First-principles data

aminated (001)-oriented monoclinic HfO₂ with surface densities of 3.8 nm⁻² for bridging NH₂ and 3.8 nm⁻² for bridging OH, surface Hf atom (bonded to 5 O and N; 1.3 Å below the surface's top heavy atom; one of 4 alike) | PBEsol ΔSCF on r2SCAN+rVV10 geometries (remark: its lab check passed, but had no case like this; the surface is metastable, as it has a lower form; its calibration, in a metal, may not carry over; less sure for a transition metal in a compound) | core-level Hf 4f7/2 binding energy (from the vacuum level, calibrated to one measured line): 20.25 eV